Computed values

an O vacancy with added F near the interface of amorphous Hf0.5Zr0.5O2 on amorphous SiO2 (0.3 Å into the amorphous Hf0.5Zr0.5O2 from interface 1) was studied in r2SCAN (remark: one site in one model; includes a wider rearrangement of the stack; its depth differs with its charge; not checked against measurements), where its fluorine binding energy with respect to interstitial F 4.8 Å into amorphous SiO2 (positive = bound), Fermi level at the conduction-band minimum of amorphous Hf0.5Zr0.5O2 equals 2.04 eV.